formula & space group & system & functional & remark & result \\
\hline
ScInS3 & - & neutral Sc vacancy in a sheet, 20-atom cell & HSE12 & - & net magnetic moment of the simulation cell (spin only) 1 μ_B \\
Pt2B & P63/mmc, hexagonal & Co at the Pt position, on 1 of 16 sublattice sites & r²SCAN & doubtful & net magnetic moment of the simulation cell (spin only) 1.759 μ_B \\
cubic BN & - & Pt at the B position, on 1 of 27 sublattice sites & mBEEF & - & net magnetic moment of the simulation cell (spin only) 3.002 μ_B \\
In7As2Sb5 & P1, triclinic & neutral Sb self-interstitial, 42-atom simulation cell & TM & doubtful: the moment doesn't fit the electron count, so bands are partly filled on this k-mesh & net magnetic moment of the simulation cell (spin only) 0.750 μ_B; maximum local spin moment 0.135 μ_B \\
SnHfO4 & I-4m2, tetragonal & In at the Hf position, on 1 of 5 sublattice sites & LAK & - & net magnetic moment of the simulation cell (spin only) 1 μ_B; maximum local spin moment 0.176 μ_B \\
AgLaFr2Br6 & Fm-3m, cubic & neutral vacant Br site, 40-atom simulation cell & r²SCAN & - & net magnetic moment of the simulation cell (spin only) 1 μ_B; maximum local spin moment 0.335 μ_B \\
rock-salt ZnO & Fm-3m & V substituting for Zn, 6.25% V & PBEsol+U & - & net magnetic moment of the simulation cell (spin only) 2.926 μ_B; maximum local spin moment 2.643 μ_B \\
ScYRb2Se4 & P2/m, monoclinic & Zr at the Sc position, on 1 of 4 sublattice sites & r²SCAN & - & net magnetic moment of the simulation cell (spin only) 1 μ_B; maximum local spin moment 0.519 μ_B \\